Calculated properties

Compound  Symmetry  System  Method  Remark  Result
orthorhombic CuPTe₃  Cmc2₁, no. 36  -  HSE06 hybrid DFT  -  density of electronic states g(E) within roughly 0.2 eV on either side of the Fermi level 0.046 states/eV per atom
tetragonal GdMnRuGe₂  I4̄m2, no. 119  biaxially strained by +3% in the (001) plane  mBEEF  -  density of electronic states g(E) within roughly 0.2 eV on either side of the Fermi level 0.292 states/eV per atom; spin polarization near the Fermi level -31.41 %; maximum atom-resolved spin moment 6.971 μB
BaVO3  Pm-3m  +3% uniaxial strain along [111], other dimensions held  LAK  -  density of electronic states g(E) within roughly 0.2 eV on either side of the Fermi level 0.315 states/eV per atom; spin polarization near the Fermi level 99.98 %
monoclinic Ti₆P₂O  C2/m, no. 12  -  r2SCAN meta-GGA  -  density of electronic states g(E) within roughly 0.2 eV on either side of the Fermi level 0.594 states/eV per atom
Mn2CoGe  F-43m  at 16 GPa  mBEEF  doubtful  density of electronic states g(E) within roughly 0.2 eV on either side of the Fermi level 0.423 states/eV per atom; average band velocity magnitude at EF 3.041 10⁵ m/s; spin polarization near the Fermi level 99.96 %; maximum atom-resolved spin moment 3.194 μB
Ce2PdGe  P21/m  -  DFT (PBEsol)  -  density of electronic states g(E) within roughly 0.2 eV on either side of the Fermi level 2.888 states/eV per atom; spin polarization near the Fermi level 53.50 %; maximum atom-resolved spin moment 0.633 μB
trigonal Zr₂PdLi₃Al₂  P3m1, no. 156  -  SOGGA  -  density of electronic states g(E) within roughly 0.2 eV on either side of the Fermi level 0.586 states/eV per atom
tetragonal ScTa₂Sn₄  I4/mmm, no. 139  -  HISS+SOC  -  density of electronic states g(E) within roughly 0.2 eV on either side of the Fermi level 0.601 states/eV per atom